{"compound": "Sr2LaBiO6", "space_group": "R-3", "system": "on the lattice of Ca2LaBiO6", "method": "SevenNet-l3i5 (machine-learned potential)", "remark": "without LO-TO splitting", "top zone-centre optical mode [cm-1]": 643}
{"compound": "Cr2Co", "space_group": "Fd-3m", "system": "-0.5% biaxial strain in the (111) plane", "method": "r²SCAN+rVV10", "strain energy per atom [meV/atom]": 0.795, "average in-plane stress (tensile positive) [GPa]": -2.285}
{"compound": "L12 Pt3Ag", "space_group": "Pm-3m", "system": "+1.6% uniaxial strain along [001]", "method": "HSEsol", "theoretical band-gap energy [eV]": 0.00}
{"compound": "Ti3VC4", "space_group": "Pm-3m", "method": "RPA@r²SCAN", "formation energy [eV atom⁻¹]": -0.79}
{"compound": "Na3H2F", "space_group": "P-3m1", "method": "PET-MAD-S 1.6 (machine-learned potential)", "elastic stiffness constant C44 [GPa]": 25.05, "isotropic Poisson ratio (VRH)": 0.154, "speed of sound (longitudinal, polycrystalline) [km s⁻¹]": 5.656, "polycrystalline shear wave velocity [km s⁻¹]": 3.616, "θ_D from elastic constants [K]": 503.6}
{"compound": "In2AlBAs4", "space_group": "#38", "system": "under 4 GPa", "method": "HSE06 hybrid DFT", "theoretical smallest valence-to-conduction band gap at the same k-point [eV]": 0.329}
{"compound": "PtPd", "space_group": "#141", "method": "r2SCAN meta-GGA", "atomic volume [Å³/atom]": 15.1}
{"compound": "AlGa3P2N2", "space_group": "I4/mmm", "method": "PET-OMAD-S (machine-learned potential)", "atomic volume [Å³/atom]": 13.0}